Calculated properties

Crystal; Case; Method; Remark; Result
gaseous Ge(NHMe)4; name: tetrakis(methylamino)germane; binary-encounter-Bethe (BEB) theory on Hartree-Fock orbitals with an ωB97M-V threshold; this method missed its lab check; peak total electron-impact ionization cross section 24.0 Å²
gaseous Zr(NEt2)2; name: bis(diethylamido)zirconium; binary-encounter-Bethe (BEB) theory on G0W0 levels//ωB97X-D3(BJ); "not checked against measurements; a ground state's spin is unsure; spin-contaminated"; "peak total electron-impact ionization cross section 36.3 Å²; electron energy at the peak of the ionization cross section 68 eV"
gaseous GeMe3(OAc); name: (acetato)trimethylgermane; binary-encounter-Bethe (BEB) theory on G0W0 levels//ωB97X-D3(BJ); this method missed its lab check; peak total electron-impact ionization cross section 20.9 Å²
gaseous ScCp; name: (cyclopentadienyl)scandium; binary-encounter-Bethe (BEB) theory on G0W0 levels//ωB97X-D3(BJ); not checked against measurements; "peak total electron-impact ionization cross section 17.3 Å²; electron energy at the peak of the ionization cross section 64 eV"
gaseous TiH(iPr)3; name: hydridotriisopropyltitanium; binary-encounter-Bethe (BEB) theory on G0W0 levels//ωB97X-D3(BJ); not checked against measurements; "peak total electron-impact ionization cross section 32.7 Å²; electron energy at the peak of the ionization cross section 70 eV"
gaseous TeCl(NEt2); name: chloro(diethylamido)tellurium; binary-encounter-Bethe (BEB) theory on G0W0 levels//ωB97X-D3(BJ); this method missed its lab check; peak total electron-impact ionization cross section 23.2 Å²
gaseous PCl; name: phosphorus monochloride; binary-encounter-Bethe (BEB) theory on Hartree-Fock orbitals with an ωB97M-V threshold; this method missed its lab check; peak total electron-impact ionization cross section 6.87 Å²
gaseous Mg(EtCp); name: (ethylcyclopentadienyl)magnesium; binary-encounter-Bethe (BEB) theory on G0W0 levels//ωB97X-D3(BJ); this method missed its lab check; peak total electron-impact ionization cross section 21.4 Å²
gaseous SiMe2Cl; name: chlorodimethylsilicon; binary-encounter-Bethe (BEB) theory on Hartree-Fock orbitals with an ωB97M-V threshold; this method missed its lab check; peak total electron-impact ionization cross section 12.2 Å²
gaseous GeHMe; name: hydrido(methyl)germanium; binary-encounter-Bethe (BEB) theory on Hartree-Fock orbitals with an ωB97M-V threshold; this method missed its lab check; peak total electron-impact ionization cross section 7.50 Å²
gaseous CH2FI; name: fluoroiodomethane; binary-encounter-Bethe (BEB) theory on Hartree-Fock orbitals with an ωB97M-V threshold; this method missed its lab check; peak total electron-impact ionization cross section 8.29 Å²
gaseous GeMe2F; name: fluorodimethylgermanium; binary-encounter-Bethe (BEB) theory on G0W0 levels//ωB97X-D3(BJ); this method missed its lab check; peak total electron-impact ionization cross section 10.8 Å²
gaseous Bi(SiH3)3; name: tris(silyl)bismuth; binary-encounter-Bethe (BEB) theory on Hartree-Fock orbitals with an ωB97M-V threshold; this method missed its lab check; peak total electron-impact ionization cross section 18.6 Å²
gaseous Cu(acac)(py); name: (acetylacetonato)(pyridine)copper; binary-encounter-Bethe (BEB) theory on G0W0 levels//ωB97X-D3(BJ); not checked against measurements; "peak total electron-impact ionization cross section 34.4 Å²; electron energy at the peak of the ionization cross section 82 eV"
gaseous SiH2(NMe3); name: dihydrido(trimethylamine)silicon; binary-encounter-Bethe (BEB) theory on Hartree-Fock orbitals with an ωB97M-V threshold; this method missed its lab check; peak total electron-impact ionization cross section 15.1 Å²
gaseous W(O)Me2; name: dimethyloxotungsten; binary-encounter-Bethe (BEB) theory on G0W0 levels//ωB97X-D3(BJ); "not checked against measurements; a ground state's spin is unsure"; "peak total electron-impact ionization cross section 13.8 Å²; electron energy at the peak of the ionization cross section 73 eV"
gaseous As(NEt2)2(OH); name: bis(diethylamino)(hydroxy)arsine; binary-encounter-Bethe (BEB) theory on Hartree-Fock orbitals with an ωB97M-V threshold; this method missed its lab check; peak total electron-impact ionization cross section 30.3 Å²
gaseous CoFCl(tmeda); name: chlorofluoro(tetramethylethylenediamine)cobalt; binary-encounter-Bethe (BEB) theory on G0W0 levels//ωB97X-D3(BJ); not checked against measurements; "peak total electron-impact ionization cross section 29.3 Å²; electron energy at the peak of the ionization cross section 84 eV"
gaseous InH(OtBu); name: (tert-butoxo)hydridoindium; binary-encounter-Bethe (BEB) theory on G0W0 levels//ωB97X-D3(BJ); this method missed its lab check; peak total electron-impact ionization cross section 18.7 Å²
gaseous SiI(NMe2)3; name: tris(dimethylamino)iodosilane; binary-encounter-Bethe (BEB) theory on G0W0 levels//ωB97X-D3(BJ); this method missed its lab check; peak total electron-impact ionization cross section 34.6 Å²
gaseous Zr(OtBu); name: (tert-butoxo)zirconium; binary-encounter-Bethe (BEB) theory on G0W0 levels//ωB97X-D3(BJ); not checked against measurements; "peak total electron-impact ionization cross section 20.4 Å²; electron energy at the peak of the ionization cross section 65 eV"
gaseous SnH2(PH3); name: dihydrido(phosphine)tin; binary-encounter-Bethe (BEB) theory on Hartree-Fock orbitals with an ωB97M-V threshold; this method missed its lab check; peak total electron-impact ionization cross section 10.5 Å²
gaseous AlMe2(SMe); name: (methanethiolato)dimethylaluminium; binary-encounter-Bethe (BEB) theory on G0W0 levels//ωB97X-D3(BJ); this method missed its lab check; peak total electron-impact ionization cross section 17.2 Å²
gaseous ZnCl(NEt2); name: chloro(diethylamido)zinc; binary-encounter-Bethe (BEB) theory on G0W0 levels//ωB97X-D3(BJ); this method missed its lab check; peak total electron-impact ionization cross section 20.1 Å²
gaseous RhI4; name: rhodium tetraiodide; binary-encounter-Bethe (BEB) theory on G0W0 levels//ωB97X-D3(BJ); not checked against measurements; "peak total electron-impact ionization cross section 28.2 Å²; electron energy at the peak of the ionization cross section 56 eV"
gaseous SiH3(iPr); name: isopropylsilane; binary-encounter-Bethe (BEB) theory on G0W0 levels//ωB97X-D3(BJ); this method missed its lab check; peak total electron-impact ionization cross section 13.4 Å²
gaseous SnMe2F2; name: difluorodimethyltin; binary-encounter-Bethe (BEB) theory on Hartree-Fock orbitals with an ωB97M-V threshold; this method missed its lab check; peak total electron-impact ionization cross section 10.2 Å²
gaseous Zr(NH2)2(NMe2)2; name: diamidobis(dimethylamido)zirconium; binary-encounter-Bethe (BEB) theory on G0W0 levels//ωB97X-D3(BJ); not checked against measurements; "peak total electron-impact ionization cross section 29.1 Å²; electron energy at the peak of the ionization cross section 72 eV"
gaseous SeCl(NMe2); name: chloro(dimethylamido)selenium; binary-encounter-Bethe (BEB) theory on Hartree-Fock orbitals with an ωB97M-V threshold; this method missed its lab check; peak total electron-impact ionization cross section 14.5 Å²
gaseous InCl(NH2); name: amidochloroindium; binary-encounter-Bethe (BEB) theory on Hartree-Fock orbitals with an ωB97M-V threshold; this method missed its lab check; peak total electron-impact ionization cross section 9.73 Å²
gaseous AlMePh; name: methyl(phenyl)aluminium; binary-encounter-Bethe (BEB) theory on Hartree-Fock orbitals with an ωB97M-V threshold; this method missed its lab check; peak total electron-impact ionization cross section 19.0 Å²
gaseous SiMe3(nPr); name: trimethyl(propyl)silane; binary-encounter-Bethe (BEB) theory on Hartree-Fock orbitals with an ωB97M-V threshold; this method missed its lab check; peak total electron-impact ionization cross section 20.1 Å²